Computed values

We ran r2SCAN+rVV10 on a 2D form of CaPb$_{2}$O$_{2}$Cl$_{2}$ (space group C2/m) (2 layers) (remark: doubtful) and found that its orientationally averaged effective hole mass (harmonic average) is 5.862 m0.
We ran r2SCAN+rVV10 on ordered MoSSe$_{0.5}$Te$_{0.5}$ (space group C2/m) and found that its orientationally averaged effective hole mass (harmonic average) is 1.103 m0.
When a 2D form of ε-InSe (3 layers) is calculated with GLLB-SC, the orientationally averaged effective hole mass (harmonic average) is 3.279 m0.
We ran r2SCAN on ordered In$_{0.6}$Ga$_{0.4}$P$_{0.8}$Sb$_{0.2}$ (space group Cm) and found that its orientationally averaged effective hole mass (harmonic average) is 0.155 m0.
We ran rVV10 on ordered Hf$_{0.2}$Zr$_{0.8}$Se$_{2}$ (space group C2/m) (remark: doubtful: the gap is so narrow that the bands may be inverted) and found that its orientationally averaged effective hole mass (harmonic average) is 0.411 m0.
When a 2D form of ThNAt (space group P4/nmm) (2 layers) is calculated with r2SCAN+D3(BJ), the orientationally averaged effective hole mass (harmonic average) is 0.385 m0.
We ran rev-vdW-DF2 on a 2D form of ordered WSSe$_{0.5}$Te$_{0.5}$ (space group Cm) (1 layer) and found that its orientationally averaged effective hole mass (harmonic average) is 0.485 m0.
When Au1 Cl2 K1 (space group P6_3/mmc) is calculated with WC (remark: doubtful), the orientationally averaged effective hole mass (harmonic average) is 2.071 m0.
When a 2D form of alpha-ZrI$_{2}$ (space group P2$_{1}$/m) (1 layer) is calculated with r2SCAN+D3(BJ), the orientationally averaged effective hole mass (harmonic average) is 1.089 m0.
We ran PBEsol on Sr$_{2}$ZnPAs (space group Cmc2$_{1}$) and found that its orientationally averaged effective hole mass (harmonic average) is 0.280 m0, its Hill-averaged shear modulus G$_{H}$ is 30.47 GPa, its Hill Young's modulus E$_{H}$ is 75.93 GPa, its Poisson's ratio from the Hill-averaged bulk and shear moduli is 0.246 and its longitudinal sound velocity v$_{l}$ (polycrystalline) is 4.463 km s⁻¹.
We ran PBEsol on RaFAt (space group P4/nmm) (remark: doubtful) and found that its orientationally averaged effective hole mass (harmonic average) is 0.624 m0.
We ran r2SCAN+D3(BJ) on Te$_{3}$SeO$_{8}$ (space group Pm) and found that its orientationally averaged effective hole mass (harmonic average) is 1.452 m0 and its median photon energy hν for optical transitions is 6.798 eV.
When MgZnGeO4 (space group Imma) is calculated with vdW-DF-C09 (remark: doubtful), the orientationally averaged effective hole mass (harmonic average) is 1.339 m0.
When CrAlSe$_{3}$ (space group P2$_{1}$/m) is calculated with HSE06, the orientationally averaged effective hole mass (harmonic average) is 0.572 m0 and the maximum site-projected spin moment is 3.143 μ_B.
We ran LAK on SnSi3O8 (space group P-4m2) (remark: doubtful) and found that its orientationally averaged effective hole mass (harmonic average) is 2.318 m0.
We ran PBEsol on InAl3P2Sb2 (space group P3m1) (remark: doubtful: the gap is so narrow that the bands may be inverted) and found that its orientationally averaged effective hole mass (harmonic average) is 0.233 m0.